First-principles data

When the (110) Ra2SrPtO6 surface in Fm-3m (12.1-Å-thick slab) is calculated with PET-MAD-S 1.6 (machine-learned potential), the surface energy is 1.17 J/m².

We ran PBEsol on MgLa3Y2 in P4/mmm and found that its formation energy is 0.00 eV per atom.

When Pt2CoPdNi4Si4 in I4mm is calculated with PBEsol, the density of states within about 0.4 eV of the Fermi level is 0.381 states/eV per atom, the shear modulus (Hill average) is 72.68 GPa, the Young's modulus (Hill average) is 197.0 GPa, the highest zone-centre vibration of the computed cell is 463.7 cm⁻¹, the energy of mixing from PtPdNi2Si2 and PtCoNi2Si2 in the P4mm structure is -1.932 meV/atom and the Poisson's ratio (Hill average) is 0.355.

We ran LDA on a chlorine atom occupying a bromine lattice site in CsScMnBr6 in P312 (16.7% Cl-doped) and found that its net spin moment of the cell is 5 μB and its largest spin moment on one atom is 4.771 μB.

We ran rev-vdW-DF2 on a neutral Al-on-Hf antisite in Hf2RuAl3 in R-3m (24-atom cell, from the pure elements) (remark: doubtful: it includes the strain energy of another functional's geometry) and found that its formation energy is 0.80 eV.

We ran HSE06 on the (100) CaNiO3 surface in I4/mcm (7.6-Å-thick slab) and found that its work function is 6.03 eV.

When an indium atom occupying a zinc lattice site in a sheet of SnZnSSe (1 of 9 replaced) is calculated with r2SCAN (remark: doubtful), the work function is 4.09 eV.

We ran r2SCAN on the (001) VMo2 surface in C2/m (17.4-Å-thick slab) and found that its density of states within about 0.2 eV of the Fermi level is 0.640 states/eV per atom.

When the (110) Mo2RuCu surface in P4mm (4.5-Å-thick slab) is calculated with PBEsol, the theoretical band gap is 0.00 eV.

We ran LDA on the (100) HfTiCu3 surface in P4/nmm (6.3-Å-thick slab) (remark: doubtful: it includes the strain energy of another functional's geometry) and found that its surface energy is 2.73 J/m².

When a sheet of TaS5 in P21/m (1 layer) is calculated with r²SCAN+D3(BJ) (remark: doubtful), the work function is 4.93 eV.

We ran vdW-DF-C09 on CuAgSi4P6 in Cm and found that its volume is 18.8 Å³ per atom.